Calculated properties

The (100) facet of Cu₂Nb in I4/mmm, No. 139 (4.1 Å thick) was studied in r2SCAN+SOC, where its near-Fermi-level density of states (DOS, window half-width ≈ 0.2 eV) equals 0.870 states/eV per atom.

The (101̄0) facet of Zn₃Sc₄Si in R3̄m, No. 166 (5.4 Å thick) was studied in HSE, where its near-Fermi-level density of states (DOS, window half-width ≈ 0.2 eV) equals 0.644 states/eV per atom.

Within HSE, the (001) surface of Ba2MoO4 in I4/mmm (13.5 Å film) is found to have a near-Fermi-level density of states (DOS, window half-width ≈ 0.2 eV) of 0.342 states/eV per atom.

The (0001) facet of Ag₃AuPt₂ in P3̄m1, No. 164 (14.1 Å thick) was studied in HSE (remark: doubtful), where its near-Fermi-level density of states (DOS, window half-width ≈ 0.2 eV) equals 0.306 states/eV per atom.